Task: estimate the r²SCAN+rVV10 result for wurtzite-type CaO supercell (16 f.u.) with 4 Be substituting for Ca (one quasi-random cell, stress-free) (remark: not checked against measurements; the wurtzite cell is probably only metastable; the wurtzite cell's phonons weren't tested).
Answer: energy relative to rock salt 101.9 meV per formula unit